Simulation summary

P63mc phase of ZnO incorporating 1.2×10²¹ Mn atoms per cm³ in place of 2.78% of its Zn atoms, neutral dopants on a regular lattice, r2SCAN cell of the dopant-free crystal, SOC off by LAK on r2SCAN geometries (remark: not checked against measurements) => electron–dopant scattering potential (rms matrix element × cell volume) for states 0.60 Å⁻¹ apart and 1.05 eV from the band edge 23 eV Å³
P on Ge's site with added H near the interface of GeO2 on Ge(001), 3.6 Å into the Ge from interface 1 by HISS (remark: one site in one model; one charge is only metastable; the passivant doesn't stay bonded at the defect; the same calculation in HSE06 missed its lab check) => Et − Ev (0/-1), Ge 1.30 eV, Et − Ev (0/-2), Ge 1.16 eV, Et − Ev (-1/-2), Ge 1.02 eV
GaP (space group F-43m), arsenic on the gallium sublattice at the Ga-core 90° Shockley partial dislocation, Burgers vector 1/6⟨112⟩, line along ⟨110⟩, glide plane (111), core structure: glide set, with the double-period reconstruction, one defect per 15.4 Å of line by r2SCAN meta-GGA (remark: this method missed its lab check in Si) => segregation energy to the dislocation for charge state 0, sign chosen so that positive means attraction 1.45 eV
K substituting for Mo in amorphous MoN, avg. over sites by RPBE on r2SCAN geometries (remark: not checked against measurements; a learned potential made the glass) => substitutional energy with respect to bulk potassium and bulk molybdenum 3.23 eV
initially clean Si(111)-(2×2) adatom–rest-atom surface after adsorption of 19.5 F atoms per nm², removal of one surface atom as SiF4(g), 1.53 nm² surface cell by r2SCAN+rVV10 (remark: not checked against measurements; a rebuilt layer, which a real surface needn't reach; an upper bound) => energy required for removal at the least strongly held site found, any ligands being taken from the surface 1.59 eV
pristine monoclinic HfO₂(001), C atom (bonded to H, 2 C and Ru; one of 8 alike) of intact adsorbed RuCp2, adsorbed at a surface density of 0.95 × 10¹⁴ per cm² by r2SCAN+rVV10 (remark: the surface is metastable, as it has a lower form; a bond of the surface opens) => internuclear distance of the carbon-hydrogen bond 1.08 angstrom, C–C bond length 1.43 angstrom, internuclear distance of the carbon-ruthenium bond 2.17 angstrom, height above the topmost non-hydrogen atom of the adsorbate-free surface 5.6 angstrom
NiAl (space group Pm-3m), K migration by the vacancy mechanism, on Al's site, paired with a vacancy of Al, rich limits set by the pure elements or spontaneous vacancies, ignoring other compounds by RPBE on r2SCAN geometries (remark: the same calculation in r2SCAN missed its lab check; diffusion in real samples may be far faster) => activation energy of diffusion with equilibrium vacancies, Ni-rich 2.11 eV, activation energy of diffusion with equilibrium vacancies, Al-rich 3.15 eV
indium gallium oxide (amorphous, 1 In per 1 Ga), In atom (neighbours O at 2.04, 2.12, 2.22 and 2.24 Å; H at 1.81 Å; nearest metal In at 3.24 Å; 1.81 Å from the defect) at interstitial H (charge -1; as H on metal; nearest metals In at 1.8 Å, In at 2.2 Å, In at 2.5 Å, Ga at 3.0 Å and Ga at 3.2 Å) by HSE06 on r2SCAN geometries (remark: such values missed their lab check, which had only other elements; a learned potential made the glass; usually not the lowest form at this charge) => ¹¹⁵In quadrupolar coupling constant C_Q -251 MHz, quadrupolar asymmetry 0.40